| formula | space group | case | theory | result | expt. |
|---|---|---|---|---|---|
| TaNb₂C₃ | Immm, #71 | +2% biaxial strain in the (001) plane | DFT-LDA | density of states within about 0.2 eV of the Fermi energy 0.344 states/eV per atom; E(ε) − E(0) 18.07 meV atom⁻¹; average in-plane stress (tensile positive) 13.07 GPa | - |
| CdCr₂Se₄ spinel | - | - | GGA-PBEsol | ΔHf -0.50 eV per atom | - |
| CuScSe2 | I-42d | - | GGA-PBEsol | electron band mass 1.13 m₀ | - |
| L12 PdCu₃ | Pm3̄m, #221 | - | GGA-PBE | cell parameter a 3.729 Å; calculated density 9.513 g/cm3; ⟨dNN⟩ 2.637 Å | a = 3.65 Å (L1_2) |
| InBN₂ | P3m1, #156 | - | GW (G₀W₀@PBE) | calculated energy band gap 1.40 eV | - |
| MoTe2 | Pa-3 | - | PET-OMat-S (machine-learned potential) | G_Hill 27.24 GPa; polycrystalline Young's modulus (Hill) 72.78 GPa; elastic stiffness c11 130.2 GPa; elastic stiffness c12 45.72 GPa; elastic stiffness c44 20.16 GPa; νH 0.336 | - |
| Mo₂S₃Se | Pmn2₁, #31 | - | HSE06@PBE | calculated lowest direct bandgap 1.651 eV | - |
| Ta₃Al | Pm3̄n, #223 | - | rVV10 | average volume per atom 17.8 Å^3/atom | - |